Computed values

orthorhombic La6Pd2Al (space group Immm) by r²SCAN -> mean Bader basin volume (La) 30.0 Å³, mean Bader basin volume (Pd) 29.5 Å³, mean Bader basin volume (Al) 37.2 Å³
MgTi2FeIr2Al2 (space group P-4m2) by r²SCAN -> nearest neighbours (Ti–Fe) 2.60 Å, nearest neighbours (Ti–Ir) 2.60 Å, nearest neighbours (Fe–Al) 2.61 Å, nearest neighbours (Ir–Al) 2.61 Å, nearest neighbours (Mg–Al) 2.70 Å
TiVSi2As2 (space group P4mm) by r²SCAN -> states at the Fermi level 0.38 per eV per atom
tetragonal La2Ni2Cu (space group P4/mbm) by r²SCAN -> width of hyperbolic range 0.00 eV, mean interband ε2 from 800 to 2500 nm 43
orthorhombic SrInAl (space group Ima2) by r²SCAN -> shear modulus 30.2 GPa, Young's modulus 73.6 GPa, Poisson ratio 0.22, density 4.63 g/cm³, hydrostatic bulk modulus 43.6 GPa, universal anisotropy index 0.24
monoclinic Cs4V2S7 (space group C2/m) by r2SCAN+rVV10 -> electron density of states mass 2.8 m_e, effective density of conduction states at 300 K 1.2e+20 per cm³, distance to the next conduction band 0.00 eV, hole mass 0.92 m_e, hole density of states mass 1.4 m_e, effective density of valence states at 300 K 4.1e+19 per cm³
orthorhombic BaRuSi (space group Cmcm) by r2SCAN+rVV10 -> mean interband ε2 from 800 to 2500 nm 17
SrMnCuAs2 (space group I-4m2) by r²SCAN -> electrons per atom (filled shells, As 4p) 4.4, band centre from the Fermi level (filled shells, As 4p) -3.17 eV
monoclinic C6H8AuN3 (space group C2/m) by r2SCAN+rVV10 -> energy above hull 231 meV/atom, cohesive energy 4.61 eV/atom, density 2.94 g/cm³, formation energy with spin-orbit coupling 0.013 eV/atom
monoclinic LiSrPuO5 (space group C2/c) by r²SCAN -> calculated band gap 1.8 eV
monoclinic C6O3N6 (space group P21) by HSE -> calculated band gap 3.8 eV
monoclinic SrCu2 (space group C2/m) by r²SCAN -> field gradient Vzz (Sr) 3.38 ×10²¹ V/m², field gradient's asymmetry (Sr) 0.42, quadrupole coupling size (Sr) 25.0 MHz, highest NQR line (Sr) 4.10 MHz